Computed values

Cu at the Σ7 symmetric tilt GB with (321) boundary plane and [-111] rotation axis in fcc Ir (solute coverage of one atom per 0.83 nm²) was studied in DFT (r2SCAN) (remark: not checked against measurements), where its energy change on moving the solute from a substitutional site in bulk Ir to its most stable site on either fracture surface equals -1.21 eV.